compound  symmetry  case  theory  remark  result
Co (cobalt metal)  P6_3/mmc, #194  freestanding 1.7-nm-thick (10-10)-oriented thin film, 16-atomic-layer slab, Co termination on both sides, each cut 0.71 Å above the adjacent layer, 300 K, current ∥ [1-210]  PBEsol  not checked against measurements  ballistic conductance per unit width for a Fermi level shift of -0.2 eV 24.8 G₀/nm; ballistic conductance per unit width for a Fermi level shift of -0.1 eV 24.8 G₀/nm; ballistic conductance per unit width for a Fermi level shift of +0.1 eV 25.4 G₀/nm; ballistic conductance per unit width for a Fermi level shift of +0.2 eV 25.9 G₀/nm
ZrSi2 (zirconium disilicide)  Cmcm, #63  bound S–vacancy pair, with the vacancy on the Si site,, energetically most favorable Si site, S adjacent to 8 Si and 4 Zr, including the cost of creating the vacancy, H2S as S source with H2 as by-product, elemental Si reference  r2SCAN+rVV10 on rescaled r2SCAN geometries  not checked against measurements  solution energy E_sol excluding zero-point energy 0.42 eV; solution energy E_sol with r²SCAN ZPE 0.32 eV
α-In2Se3-structured GaInSeTe2 monolayer ordered Te-Ga-Se-In-Te from its bottom face  -  polar initial geometry, 4-coordinated metal lower and 6-coordinated metal upper, then relaxed  r2SCAN+rVV10  not checked against measurements  VBM at Γ relative to the vacuum level above -5.600 eV; conduction band edge at Γ with respect to the vacuum level above the slab -4.882 eV
initially bare α-quartz SiO2(0001), closed by siloxane bridges, after adsorbing 2.8 HBr per nm²  -  1.44 nm² cell  HSE06//r2SCAN+rVV10  a rebuilt layer, which a real surface needn't reach  vacuum level shift relative to the unmodified surface, referenced to the electrostatic potential deep in the slab -0.33 eV
amorphous In-Ga-Zn oxide (In:Ga:Zn = 10:1:1)  -  In atom (bonded to 5 O at 2.08 to 2.19 Å), defect-free, quenched sample 5  r2SCAN with semicore states  such values missed their lab check, which had only other elements; a learned potential made the glass  ¹¹⁵In quadrupolar coupling constant C_Q 260 MHz
reactant complex of the gas-phase insertion Ni(tmeda)Cl2 + SiCl2 → Ni(SiCl3)(tmeda)Cl  -  triplet; tmeda: tetramethylethylenediamine  r2SCAN-D4//ωB97X-D3(BJ)  not checked against measurements  enthalpy relative to the separated reactants at 298 K -116.3 kJ/mol
a-InGaZnO (In:Ga:Zn = 2:3:1)  -  Ga atom (bonded to 4 O; 2.56 Å from the defect) at interstitial H (charge +1; as a hydroxyl; nearest metals Zn at 2.5 Å, Ga at 2.6 Å, In at 2.6 Å, In at 2.7 Å and In at 2.7 Å)  HSE06 on r2SCAN geometries  such values missed their lab check; a learned potential made the glass  C_Q (e²qQ/h) of ⁷¹Ga -17.9 MHz
Al3Ti (titanium trialuminide)  I4/mmm, #139  unsupported nanowire of diameter 1.29 nm with its axis along [100], made, Al3Ti-type (D022), 32 atoms per axial period, composition Al24Ti8, 300 K, transport along the wire  RPBE on rescaled r2SCAN geometries  not checked against measurements  conductance in the ballistic limit (Fermi energy shifted by -0.2 eV) 7.09 G₀; conductance in the ballistic limit (Fermi energy shifted by -0.1 eV) 6.44 G₀; conductance in the ballistic limit (Fermi energy shifted by +0.1 eV) 5.31 G₀; conductance in the ballistic limit (Fermi energy shifted by +0.2 eV) 4.79 G₀